## CoCu2 in Fm-3m, (110) surface, 5.9 Å film
GGA-PBE results
average nearest-neighbour interatomic distance: 2.364 Å
slab thickness between the outermost nuclei: 4.024 Å
shortest nearest-neighbor distance: 2.341 Å

## RuIr in R-3m, (11-20)-oriented surface, film 5.4 angstroms in thickness
GGA-PBE results
average nearest-neighbour interatomic distance: 2.557 Å
slab thickness between the outermost nuclei: 3.718 Å
shortest nearest-neighbor distance: 2.549 Å

## InAlSb2 in P3m1, (11-20)-oriented surface, film 4.5 angstroms in thickness
GGA-PBEsol results
average nearest-neighbour interatomic distance: 2.668 Å
slab thickness between the outermost nuclei: 3.016 Å
shortest nearest-neighbor distance: 2.631 Å

## PdNi5Al6 in C2/m, (001)-oriented surface, film 18.4 angstroms in thickness
GGA-PBEsol results
average nearest-neighbour interatomic distance: 2.468 Å
slab thickness between the outermost nuclei: 16.61 Å
shortest nearest-neighbor distance: 2.405 Å

## α-NiS, (11-20)-oriented surface, film 5.1 angstroms in thickness
GGA-PBEsol results
average nearest-neighbour interatomic distance: 2.215 Å
slab thickness between the outermost nuclei: 3.425 Å
shortest nearest-neighbor distance: 2.196 Å

## In2Ga2AlAs5 in R3m, (11-20)-oriented surface, film 4.2 angstroms in thickness
GGA-PBE results
average nearest-neighbour interatomic distance: 2.487 Å
slab thickness between the outermost nuclei: 2.930 Å
shortest nearest-neighbor distance: 2.419 Å

## PtPd5Si3 in Amm2, (010)-oriented surface, film 22.2 angstroms in thickness
r²SCAN results
average nearest-neighbour interatomic distance: 2.427 Å
slab thickness between the outermost nuclei: 20.68 Å
shortest nearest-neighbor distance: 2.336 Å

## Ru2NiAl3 in Cmmm, (100)-oriented surface, film 8.2 angstroms in thickness
GGA-PBEsol results
average nearest-neighbour interatomic distance: 2.518 Å
slab thickness between the outermost nuclei: 6.222 Å
shortest nearest-neighbor distance: 2.474 Å

## BiSbSTe2 in R3m, two-dimensional crystal, 1L
PBE+D3(BJ) results
average nearest-neighbour interatomic distance: 2.921 Å
vertical distance between the top and bottom atoms: 7.228 Å
lattice parameter a: 4.176 Å

## SrPtZnGa in R3m, (11-20)-oriented surface, film 10.9 angstroms in thickness
GGA-PBEsol results
average nearest-neighbour interatomic distance: 2.654 Å
slab thickness between the outermost nuclei: 9.165 Å
shortest nearest-neighbor distance: 2.460 Å

## SnCu, (10-10) slab, around 7 angstroms thick, outermost tin swapped out for gold
GGA-PBEsol results
average nearest-neighbour interatomic distance: 2.517 Å
substituent–host nearest-neighbor distance in the film: 2.526 Å

## Rb2Pd3Se4 in Fddd, (010)-oriented surface, film 5.5 angstroms in thickness
GGA-PBEsol results
average nearest-neighbour interatomic distance: 2.618 Å
slab thickness between the outermost nuclei: 3.843 Å
shortest nearest-neighbor distance: 2.365 Å

## SrSnP in P4/nmm, (100)-oriented surface, film 10.8 angstroms in thickness
GGA-PBEsol results
average nearest-neighbour interatomic distance: 2.632 Å
slab thickness between the outermost nuclei: 8.604 Å
shortest nearest-neighbor distance: 2.412 Å

## YAgTe2 in P-42_1m, (100)-oriented surface, film 6.9 angstroms in thickness
GGA-PBEsol results
average nearest-neighbour interatomic distance: 2.804 Å
slab thickness between the outermost nuclei: 6.810 Å
shortest nearest-neighbor distance: 2.706 Å

## Al4PAsSb2 in Cm, (010) surface, 10.4 Å film
r²SCAN results
average nearest-neighbour interatomic distance: 2.454 Å
slab thickness between the outermost nuclei: 9.219 Å
shortest nearest-neighbor distance: 2.314 Å

## CaCo2P2 in I4/mmm, (100)-oriented surface, film 5.7 angstroms in thickness
GGA-PBEsol results
average nearest-neighbour interatomic distance: 2.280 Å
slab thickness between the outermost nuclei: 4.408 Å
shortest nearest-neighbor distance: 2.076 Å

## InGa3P4 in Cm, (010) surface, 5.9 Å film
GGA-PBEsol results
average nearest-neighbour interatomic distance: 2.359 Å
slab thickness between the outermost nuclei: 4.537 Å
shortest nearest-neighbor distance: 2.313 Å

## NbS2 in R-3m, sheet, 1 layer
PBE+D3(BJ) results
average nearest-neighbour interatomic distance: 2.472 Å
vertical distance between the top and bottom atoms: 3.099 Å
lattice parameter a: 3.336 Å

## Mg3ZnO4 in R-3m, (11-20) surface, 6.0 Å film
GGA-PBE results
average nearest-neighbour interatomic distance: 2.006 Å
slab thickness between the outermost nuclei: 4.499 Å
shortest nearest-neighbor distance: 1.981 Å

## Rb3BrI2 in P4/mmm, (110)-oriented surface, film 6.0 angstroms in thickness
GGA-PBEsol results
average nearest-neighbour interatomic distance: 3.553 Å
slab thickness between the outermost nuclei: 3.205 Å
shortest nearest-neighbor distance: 3.405 Å

## MgSiN2 in R3m, (11-20)-oriented surface, film 7.7 angstroms in thickness
GGA-PBE results
average nearest-neighbour interatomic distance: 1.778 Å
slab thickness between the outermost nuclei: 6.792 Å
shortest nearest-neighbor distance: 1.633 Å

## wurtzite AgBr in P63mc, (11-20) surface, 8.7 Å film
GGA-PBEsol results
average nearest-neighbour interatomic distance: 2.587 Å
slab thickness between the outermost nuclei: 6.629 Å
shortest nearest-neighbor distance: 2.557 Å

## WCrSi4 in C2/m, (100)-oriented surface, film 15.3 angstroms in thickness
GGA-PBEsol results
remark: doubtful
average nearest-neighbour interatomic distance: 2.496 Å
slab thickness between the outermost nuclei: 13.88 Å
shortest nearest-neighbor distance: 2.445 Å

## 3R-MoSSe, two-dimensional crystal, 2L
PBE+D3(BJ) results
average nearest-neighbour interatomic distance: 2.446 Å
vertical distance between the top and bottom atoms: 9.407 Å
mean interlayer distance: 6.164 Å